DFT results

We ran r2SCAN+rVV10 on the etch step *PH + HCl(g) → Cl (on 1 Ga) + *PH-H (HCl splitting its H-Cl bond; once the site has reacted with 1 HCl) on clean GaP(110) surface (periodic surface cell, 1.25 nm² in area) and found that its P-H separation at the saddle point (bond formed in the reaction) is 1.68 Å, its Cl-H separation at the saddle point (bond broken in the reaction) is 1.64 Å and its lower bound on the magnitude of the transition-state imaginary frequency is 612 cm-1.